formula & space group & case & theory & remark & avg. in-plane stress (+ = tension) [GPa] \\
\hline
Te$_{11}$Se & C2, No. 5 & (001) in-plane biaxial strain of -2% & PBEsol & - & -1.032 \\
ordered In$_{0.2}$Ga$_{0.6}$Al$_{0.2}$Sb & Imm2, No. 44 & (001) in-plane biaxial strain of -2.4% & PBE & - & -1.860 \\
PdPtSe$_4$ & P2$_1$/c, No. 14 & (001) in-plane biaxial strain of +3% & rev-vdW-DF2 & - & 2.261 \\
Sc2InAlO6 & R3 & +2% biaxial strain in the (0001) plane, other dimensions held & PBE & - & 8.395 \\
trihafnium tetranitride & I$\bar{4}$3d, No. 220 & +2.4% equibiaxial strain in (001), other strain components zero & PBEsol & - & 7.198 \\
ordered Ge$_{1.5}$Si$_{1.5}$N$_4$ & Pm, No. 6 & +1.6% equibiaxial strain in (001), other strain components zero & r2SCAN & - & 8.047 \\
wurtzite magnesium telluride & P6$_3$mc, No. 186 & (0001) in-plane biaxial strain of -2.4% & LDA & - & -1.578 \\
Co3ZnSi5 & P3m1 & +1.2% biaxial strain in the (0001) plane & PBE & - & 2.650 \\
ordered Ba$_{0.5}$Sr$_{0.5}$ZrO$_3$ & Imm2, No. 44 & (010) in-plane biaxial strain of -3% & PBEsol & - & -11.95 \\
Sn$_5$SiGe$_6$ & P3m1, No. 156 & (11$\bar{2}$0) in-plane biaxial strain of -3% & PBEsol & - & -3.477 \\
tantalum tetratelluride & P4/mcc, No. 124 & (001) in-plane biaxial strain of -3.6% & PBEsol & - & -4.710 \\
Sn$_4$Cu$_3$Pt & P2/m, No. 10 & (010) in-plane biaxial strain of -2% & PBE & - & -2.546 \\
GaCaLi & P$\bar{6}$m2, No. 187 & (0001) in-plane biaxial strain of -2.4% & r2SCAN & - & -1.996 \\
ordered In$_{0.2}$Ga$_{0.8}$As$_{0.5}$Sb$_{0.5}$ & Cm, No. 8 & (001) in-plane biaxial strain of +1% & PBEsol & - & 0.869 \\
CdKSb & P4/nmm, No. 129 & +3% equibiaxial strain in (001), other strain components zero & WC & - & 1.781 \\
SnSiO4 & C2 & -1.2% biaxial strain in the (010) plane & PBE+D3(BJ) & - & -0.648 \\
ordered In$_{0.8}$Ga$_{0.2}$Sb & Cm, No. 8 & (001) in-plane biaxial strain of +1.2% & PBE & - & 0.755 \\
ilmenite CdSnO3 & R-3 & +3% biaxial strain in the (11-20) plane & PBEsol & - & 5.560 \\
boron thiophosphate & I222, No. 23 & (001) in-plane biaxial strain of +3.6% & r2SCAN+D3(BJ) & - & 3.169 \\
high tridymite (silicon(IV) oxide) & - & (10$\bar{1}$0) in-plane biaxial strain of +1.6% & r2SCAN & - & 3.927 \\
rhombohedral graphite (carbon) & - & (0001) in-plane biaxial strain of +1.5% & LDA & - & 18.89 \\
SbTe4 & P4/mcc & +2.4% biaxial strain in the (001) plane, other dimensions held & PBEsol & - & 2.585 \\
tellurium & Pm$\bar{3}$m, No. 221 & (001) in-plane biaxial strain of -3.6% & PBEsol & - & -4.515 \\
Al3NSb2 & P3m1 & -2.4% biaxial strain in the (0001) plane & PBE & - & -1.926 \\
CoNiSi4 & R-3m & +3% biaxial strain in the (0001) plane, other dimensions held & PBEsol & doubtful & 11.09 \\
ordered W$_{0.5}$Mo$_{0.5}$O$_3$ & Pm, No. 6 & +3% equibiaxial strain in (001), other strain components zero & rVV10 & - & 7.357 \\
WCrN$_2$ & P$\bar{6}$m2, No. 187 & -1.5% equibiaxial strain in (0001), other strain components zero & PBEsol & doubtful & -13.50 \\
ordered CdSe$_{0.25}$Te$_{0.75}$ & P3m1, No. 156 & (0001) in-plane biaxial strain of +2% & PBE & - & 1.256 \\
Al$_3$Cu$_3$Co & Imm2, No. 44 & (100) in-plane biaxial strain of +0.75% & PBEsol & doubtful & 1.662 \\
PdPtCo$_2$ & P4mm, No. 99 & (110) in-plane biaxial strain of -1.2% & EAM (force field) & - & -2.519 \\
alpha-tungstia & P4/ncc, No. 130 & (001) in-plane biaxial strain of +3.6% & r2SCAN & - & 9.498 \\
lutetium orthotantalate & P2/c, No. 13 & (001) in-plane biaxial strain of +3% & PBE & - & 7.078 \\